DFT results

r²SCAN run on PdNi3 in No. 47 finished: DOS within ~0.2 eV of E_F = 1.193 states/eV per atom, spin polarization P close to the Fermi level = -77.93 %, maximum site-projected spin moment = 0.896 μB
PBEsol run on AlB2-type NbB2 in P6/mmm, (11-20) surface, 6.2 Å film finished: average nearest-neighbor distance = 1.965 Å, slab thickness between the outermost nuclei = 4.636 Å, smallest interatomic separation = 1.730 Å
PBE run on HfSn2S4Se2, neutral tin monovacancy (next to 3 S and 3 Se) in a sheet, calculated in a cell of 27 atoms finished: vertical height h between the lowest and highest atoms = 3.485 Å, mean radial shift ⟨Δr⟩ of the defect's first neighbours (negative if inward) = -0.380 Å, largest displacement magnitude among host-lattice atoms = 2.341 Å
r2SCAN+D3(BJ) run on β-silver(I) telluride in No. 14, (001) face, thickness t = 3.9 Å (remark: doubtful: the gap is so narrow that the bands may be crossed or inverted) finished: computed smallest valence-to-conduction band gap at the same k-point = 0.086 eV
PBE run on Li2Be2GeS in No. 99, neutral germanium monovacancy, calculated in a cell of 24 atoms (remark: doubtful: the moment doesn't fit the electron count, so bands are partly filled on this k-mesh) finished: M_tot per cell = 0.889 μB, maximum site-projected spin moment = 0.029 μB
PBE run on Hf2TiC3 in No. 71 (remark: doubtful: it includes the strain energy of another functional's geometry) finished: E_form = -1.0 eV/atom
rVV10 run on W2MoS4Se2 in No. 8, isolated sheet, layer count 1 (remark: doubtful) finished: electron affinity = 4.1 eV
rVV10 run on FeI2 in P-3m1 finished: net magnetization = 1.3 μ_B/atom
PBE run on low cristobalite (silicon dioxide), (001) face, thickness t = 8.9 Å finished: average nearest-neighbor distance = 1.596 Å, slab thickness between the outermost nuclei = 8.084 Å, smallest interatomic separation = 1.523 Å
RPBE run on AlBNP in P-6m2, neutral B-on-P antisite, 48-atom cell, from the pure elements (remark: doubtful: it includes the strain energy of another functional's geometry) finished: ΔE_f = 1.6 eV
PBE+D3(BJ) run on LiBiCl4 in No. 12, isolated sheet, layer count 1 finished: electron affinity = 4.5 eV
r2SCANh run on chalcopyrite BeSnAs2 in I-42d finished: computed largest gap near E_F = 1.449 eV, computed electronic gap between occupied and empty levels = 1.449 eV
r²SCAN run on β-trisilicon tetranitride in No. 176, (0001) face, thickness t = 7.3 Å finished: IP = 6.0 eV
PET-MAD-S 1.6 (machine-learned potential) run on TaSi2 in P3212, Ge substituting for Si, 1 in 18 finished: substitution energy E_sub = 0.5 eV
optB86b-vdW run on B19 TiPd in No. 51, (001) face, thickness t = 9.8 Å finished: DOS within ~0.2 eV of E_F = 1.233 states/eV per atom
PET-MAD-S 1.6 (machine-learned potential) run on CuIn2PS2 in No. 119, (100) face, thickness t = 6.0 Å finished: surface formation energy = 0.7 J/m2